First-principles data

Ga2Al2As3Sb [C2] was studied in PET-OMAD-S (machine-learned potential), where its mean atomic volume equals 24.2 Å³/atom.
Within DFT-r2SCAN, In3Al3N2Sb4 [P3m1] is found to have a mean atomic volume of 25.2 Å³/atom.
Within DFT-PBEsol, Al1 Cd1 Sb1 Se1 [R3m] is found to have a mean atomic volume of 28.6 Å³/atom.
Within DFT-PBEsol, C1 Fe2 Ga2 Y1 [P4/mmm] is found to have a mean atomic volume of 13.2 Å³/atom.